Computed values

- fcc Ir(111)/CsCl-type NiAl(110) interface, bottom-to-top order, commensurate at 13:7 surface unit cells, ≤1.4% strain, close-packed directions aligned: RPBE (remark: the same calculation in r2SCAN missed its lab check; an idealized interface) work of adhesion (between the lower Ir and the upper NiAl) 3.54 J/m²
- coincidence interface of Mo(110) with Al-terminated α-Al2O3(0001), 11:4 coincidence cell, rotation angle 7.1°, Al<sub>2</sub>O<sub>3</sub> strained by 2.4% and -3.9%: r²SCAN+rVV10 (remark: the same calculation in r2SCAN missed its lab check; an idealized interface; the partner is strained, as a thick film wouldn't be) work of adhesion 1.90 J/m², work of separation (each face keeping its interfacial atoms) 2.59 J/m²
- the hcp Ru(0001) / 1 atomic plane of rock-salt TiN(001) / hcp Ru(0001) junction, listed from the bottom up, matched at 16:11:16 surface cells, strained by up to 2.1%, each crystal's close-packed rows turned from the last one's by 4° then 4°: DFT-PBEsol (remark: the same calculation in r2SCAN missed its lab check; an idealized interface; a layer is distorted or partly rebuilt; a lower structure may exist) work of adhesion (between the TiN and the upper Ru) 2.75 J/m²
- the coincidence interface of Cu(111) with N-terminated WC-type TaN(0001), matched at 4:3 surface cells, rotated by 30°, TaN strained by -0.6% and -0.6%: DFT-r2SCAN (remark: this method missed its lab check; an idealized interface; the parted face is only metastable) work of adhesion 2.38 J/m²
- stack of bottom (110) BCC Mo, 7 monolayers of (0001) HCP Ti and top (110) BCC Mo, stacking listed from the bottom, 15:14:15 coincidence supercell, up to 0.9% strain, close-packed rows aligned: DFT-r2SCAN (remark: this method missed its lab check; an idealized interface) work of adhesion (between the Ti and the upper Mo) 4.80 J/m²
- fcc Cu(111) / Pnma Ru2Si(010) junction, bottom-to-top order, 20:3 surface-cell match, maximum strain 1.8%, 2° twist between close-packed rows of successive crystals: DFT-r2SCAN (remark: this method missed its lab check; an idealized interface) work of adhesion (between the lower Cu and the upper Ru2Si) 2.86 J/m²
- L12 Al3Sc(111) / MnP-type NiSi(010) junction, listed from the bottom up, strained by up to 1.9%, each crystal's close-packed rows turned from the last one's by 14°: DFT-r2SCAN (remark: this method missed its lab check; an idealized interface) work of adhesion (between the lower Al3Sc and the upper NiSi) 2.67 J/m²
- fcc Cu(111) / Nb-terminated A15 Nb3Al(001) junction, bottom-to-top order, 15:3 surface-cell match, maximum strain 1.7%, 16° twist between close-packed rows of successive crystals: DFT-r2SCAN (remark: this method missed its lab check; an idealized interface) work of adhesion (between the lower Cu and the upper Nb3Al) 3.32 J/m²
- coincidence interface of B20 CoSi(001) with N-terminated TiN(111), 6:15 coincidence cell, rotation angle 0°, TiN strained by 1.5% and -2.4%: DFT-r2SCAN (remark: this method missed its lab check; an idealized interface; the interface was relaxed in a higher electronic state; its electronic or magnetic state is unsure) work of adhesion 1.67 J/m², work of separation (each face keeping its interfacial atoms) 1.67 J/m²
- the fcc Rh(111) / 11 atomic planes of Ta-terminated rock-salt TaN(111) / fcc Rh(111) junction, listed from the bottom up, matched at 4:3:4 surface cells, strained by up to 0.1%, each crystal's close-packed rows turned from the last one's by 30° then 30°, the two leads twinned: DFT-r2SCAN (remark: this method missed its lab check; an idealized interface; it has moments that may be an artifact; a lower structure may exist) work of adhesion (between the TaN and the upper Rh) 5.95 J/m²
- the coherent interface of Cu(111) with Ru(0001), matched at 1:1 surface cells, rotated by 0°, Ru strained by -6.5% and -6.5%: RPBE (remark: the same calculation in r2SCAN missed its lab check; an idealized interface; the partner is strained, as a thick film wouldn't be; a lower structure may exist; the partner has distorted; its electronic or magnetic state is unsure) work of adhesion 2.84 J/m²
- fcc Ir(111) / 6 atomic planes of Ta-terminated anti-CdI2-type Ta2N(0001) / fcc Ir(111) junction, lowest layer named first, shared in-plane supercell holding 9:7:9 surface cells, peak strain 0.2%, angle between close-packed rows across the lower interface 19°, across the upper 19°, metal on both sides oriented alike: DFT-PBEsol (remark: the same calculation in r2SCAN missed its lab check; an idealized interface) work of adhesion (between the Ta2N and the upper Ir) 6.07 J/m²